Simulation summary

Compound, Space group, Method, Remark, Bulk modulus [GPa]
TaMo₂SbN₂, P4mm, PET-OMAD-S (machine-learned potential), doubtful: the cell is unstable against strain in DFT, 230
MgCdZn₂O₄, Cm, MACE-MPA-0 (machine-learned potential), -, 106
GaAlNP, P3m1, PET-OMat-S (machine-learned potential), -, 98
SnSi2Ge3, Cm, GFN1-xTB (tight binding), -, 71
Zr₂GeSiO₈, I-4, SevenNet-l3i5 (machine-learned potential), -, 215
Al₂In₂Sb₃As, Cmm2, MACE-MPA-0 (machine-learned potential), -, 48
Na₂AgIn₃S₆, C2/m, r2SCAN+D4, -, 62
CsKGeF₆, P3m1, PBEsol, -, 15